Calculated properties

* C25H20Cl4O8S4Si (I-4): r2SCAN+rVV10 mean Bader basin volume V$_{Bader}$ of H 6.8 Å^3, mean Bader basin volume V$_{Bader}$ of Si 4.2 Å^3, mean Bader basin volume V$_{Bader}$ of C 9.6 Å^3, mean Bader basin volume V$_{Bader}$ of O 14.3 Å^3, mean Bader basin volume V$_{Bader}$ of S 23.9 Å^3, mean Bader basin volume V$_{Bader}$ of Cl 29.4 Å^3
* NbZrHf$_2$ (P4/mmm, no. 123): r2SCAN mean Bader basin volume V$_{Bader}$ of Hf 20.8 Å^3, mean Bader basin volume V$_{Bader}$ of Zr 21.5 Å^3, mean Bader basin volume V$_{Bader}$ of Nb 22.7 Å^3
* C$_{14}$H$_{16}$F$_3$NO$_2$ (P$\bar{1}$, no. 2): r2SCAN+rVV10 mean Bader basin volume V$_{Bader}$ of C 9.0 Å^3, mean Bader basin volume V$_{Bader}$ of H 6.0 Å^3, mean Bader basin volume V$_{Bader}$ of O 17.8 Å^3, mean Bader basin volume V$_{Bader}$ of N 10.2 Å^3, mean Bader basin volume V$_{Bader}$ of F 15.3 Å^3
* ZnBe2Te3 (Cc): r2SCAN mean Bader basin volume V$_{Bader}$ of Zn 16.5 Å^3, mean Bader basin volume V$_{Bader}$ of Be 3.1 Å^3, mean Bader basin volume V$_{Bader}$ of Te 41.4 Å^3
* Al$_5$Rh$_3$Mg$_2$ (C2/c, no. 15): r2SCAN mean Bader basin volume V$_{Bader}$ of Mg 5.9 Å^3, mean Bader basin volume V$_{Bader}$ of Rh 31.0 Å^3, mean Bader basin volume V$_{Bader}$ of Al 9.9 Å^3
* Zr3Au5 (P4/mmm): r2SCAN mean Bader basin volume V$_{Bader}$ of Zr 13.9 Å^3, mean Bader basin volume V$_{Bader}$ of Au 22.2 Å^3
* Ag2SbO4 (P4122): r2SCAN mean Bader basin volume V$_{Bader}$ of Ag 18.6 Å^3, mean Bader basin volume V$_{Bader}$ of Sb 9.2 Å^3, mean Bader basin volume V$_{Bader}$ of O 13.0 Å^3
* EuNaFr$_2$F$_6$ (Fm$\bar{3}$m, no. 225): r2SCAN mean Bader basin volume V$_{Bader}$ of Fr 36.5 Å^3, mean Bader basin volume V$_{Bader}$ of Na 8.5 Å^3, mean Bader basin volume V$_{Bader}$ of Eu 14.8 Å^3, mean Bader basin volume V$_{Bader}$ of F 16.5 Å^3
* Na$_3$YB$_2$O$_6$ (P2$_1$/c, no. 14): r2SCAN mean Bader basin volume V$_{Bader}$ of Na 8.7 Å^3, mean Bader basin volume V$_{Bader}$ of Y 12.0 Å^3, mean Bader basin volume V$_{Bader}$ of B 1.7 Å^3, mean Bader basin volume V$_{Bader}$ of O 17.2 Å^3
* Zr6CoSb2 (P-62m): r2SCAN mean Bader basin volume V$_{Bader}$ of Zr 17.9 Å^3, mean Bader basin volume V$_{Bader}$ of Co 22.4 Å^3, mean Bader basin volume V$_{Bader}$ of Sb 30.6 Å^3
* AlB2-type CaSi$_2$: r2SCAN mean Bader basin volume V$_{Bader}$ of Ca 14.0 Å^3, mean Bader basin volume V$_{Bader}$ of Si 23.6 Å^3
* NbTa$_3$Ca$_3$N$_8$ (R$\bar{3}$m, no. 166): r2SCAN mean Bader basin volume V$_{Bader}$ of Ca 11.6 Å^3, mean Bader basin volume V$_{Bader}$ of Ta 10.4 Å^3, mean Bader basin volume V$_{Bader}$ of Nb 9.9 Å^3, mean Bader basin volume V$_{Bader}$ of N 14.2 Å^3
* KAuAt4O12 (C2): r2SCAN mean Bader basin volume V$_{Bader}$ of K 18.0 Å^3, mean Bader basin volume V$_{Bader}$ of Au 18.3 Å^3, mean Bader basin volume V$_{Bader}$ of At 15.9 Å^3, mean Bader basin volume V$_{Bader}$ of O 14.2 Å^3
* FeMn$_2$O$_5$ (Cmcm, no. 63): r2SCAN+U mean Bader basin volume V$_{Bader}$ of Mn 7.4 Å^3, mean Bader basin volume V$_{Bader}$ of Fe 8.2 Å^3, mean Bader basin volume V$_{Bader}$ of O 13.0 Å^3
* Ca$_6$K$_2$Si$_4$O$_{15}$ (P2/c, no. 13): r2SCAN mean Bader basin volume V$_{Bader}$ of K 17.1 Å^3, mean Bader basin volume V$_{Bader}$ of Ca 11.8 Å^3, mean Bader basin volume V$_{Bader}$ of Si 2.8 Å^3, mean Bader basin volume V$_{Bader}$ of O 15.7 Å^3
* Sn$_3$Pb$_5$Br$_{16}$ (Cm, no. 8): r2SCAN+rVV10 mean Bader basin volume V$_{Bader}$ of Pb 25.3 Å^3, mean Bader basin volume V$_{Bader}$ of Sn 23.6 Å^3, mean Bader basin volume V$_{Bader}$ of Br 40.8 Å^3
* Tm$_2$NdK$_3$S$_6$ (C2/m, no. 12): r2SCAN+rVV10 mean Bader basin volume V$_{Bader}$ of K 20.7 Å^3, mean Bader basin volume V$_{Bader}$ of Nd 18.9 Å^3, mean Bader basin volume V$_{Bader}$ of Tm 14.6 Å^3, mean Bader basin volume V$_{Bader}$ of S 32.8 Å^3
* Al$_2$Pt (Pnma, no. 62): r2SCAN mean Bader basin volume V$_{Bader}$ of Pt 33.2 Å^3, mean Bader basin volume V$_{Bader}$ of Al 6.6 Å^3
* La$_2$SiO$_7$C (P$\bar{1}$, no. 2): r2SCAN mean Bader basin volume V$_{Bader}$ of La 17.9 Å^3, mean Bader basin volume V$_{Bader}$ of Si 2.9 Å^3, mean Bader basin volume V$_{Bader}$ of C 2.8 Å^3, mean Bader basin volume V$_{Bader}$ of O 14.3 Å^3
* Ga$_6$CoBa (P4/mmm, no. 123): r2SCAN mean Bader basin volume V$_{Bader}$ of Ba 25.0 Å^3, mean Bader basin volume V$_{Bader}$ of Co 15.2 Å^3, mean Bader basin volume V$_{Bader}$ of Ga 19.2 Å^3
* MnRb$_3$F$_7$ (P4/mbm, no. 127): r2SCAN+U mean Bader basin volume V$_{Bader}$ of Rb 25.2 Å^3, mean Bader basin volume V$_{Bader}$ of Mn 6.1 Å^3, mean Bader basin volume V$_{Bader}$ of F 15.1 Å^3
* ZrCoCuS$_4$ (Imma, no. 74): r2SCAN mean Bader basin volume V$_{Bader}$ of Cu 13.8 Å^3, mean Bader basin volume V$_{Bader}$ of Co 9.8 Å^3, mean Bader basin volume V$_{Bader}$ of Zr 12.1 Å^3, mean Bader basin volume V$_{Bader}$ of S 22.3 Å^3
* MnCo3P4 (Pm): r2SCAN mean Bader basin volume V$_{Bader}$ of Mn 9.0 Å^3, mean Bader basin volume V$_{Bader}$ of Co 9.5 Å^3, mean Bader basin volume V$_{Bader}$ of P 13.3 Å^3
* Cs3Mo2I9 (P63/mmc): r2SCAN+U+rVV10 mean Bader basin volume V$_{Bader}$ of Cs 40.2 Å^3, mean Bader basin volume V$_{Bader}$ of Mo 16.8 Å^3, mean Bader basin volume V$_{Bader}$ of I 47.5 Å^3
* pyrochlore Tc$_2$Nd$_2$O$_7$: r2SCAN mean Bader basin volume V$_{Bader}$ of Nd 15.9 Å^3, mean Bader basin volume V$_{Bader}$ of Tc 11.0 Å^3, mean Bader basin volume V$_{Bader}$ of O 12.7 Å^3
* MgBiCsI$_6$ (P312, no. 149): r2SCAN+rVV10 mean Bader basin volume V$_{Bader}$ of Cs 40.9 Å^3, mean Bader basin volume V$_{Bader}$ of Bi 24.4 Å^3, mean Bader basin volume V$_{Bader}$ of Mg 6.6 Å^3, mean Bader basin volume V$_{Bader}$ of I 53.1 Å^3
* SnHgNa$_2$Te$_4$ (C2, no. 5): r2SCAN+rVV10 mean Bader basin volume V$_{Bader}$ of Na 11.6 Å^3, mean Bader basin volume V$_{Bader}$ of Hg 29.8 Å^3, mean Bader basin volume V$_{Bader}$ of Sn 25.9 Å^3, mean Bader basin volume V$_{Bader}$ of Te 54.8 Å^3
* Ba6Sb2PSe (P21/c): r2SCAN+rVV10 mean Bader basin volume V$_{Bader}$ of Ba 34.5 Å^3, mean Bader basin volume V$_{Bader}$ of Sb 65.3 Å^3, mean Bader basin volume V$_{Bader}$ of P 42.5 Å^3, mean Bader basin volume V$_{Bader}$ of Se 42.8 Å^3
* K2SnF6 (P42/mnm): r2SCAN mean Bader basin volume V$_{Bader}$ of K 20.2 Å^3, mean Bader basin volume V$_{Bader}$ of Sn 9.3 Å^3, mean Bader basin volume V$_{Bader}$ of F 18.0 Å^3
* Co$_4$MoTa (P$\bar{3}$m1, no. 164): r2SCAN mean Bader basin volume V$_{Bader}$ of Ta 14.3 Å^3, mean Bader basin volume V$_{Bader}$ of Mo 14.9 Å^3, mean Bader basin volume V$_{Bader}$ of Co 11.6 Å^3
* Rh$_6$NbSc (P$\bar{6}$m2, no. 187): r2SCAN mean Bader basin volume V$_{Bader}$ of Sc 9.2 Å^3, mean Bader basin volume V$_{Bader}$ of Nb 12.2 Å^3, mean Bader basin volume V$_{Bader}$ of Rh 16.0 Å^3
* RuOF (P21/c): r2SCAN mean Bader basin volume V$_{Bader}$ of Ru 12.1 Å^3, mean Bader basin volume V$_{Bader}$ of O 10.4 Å^3, mean Bader basin volume V$_{Bader}$ of F 10.5 Å^3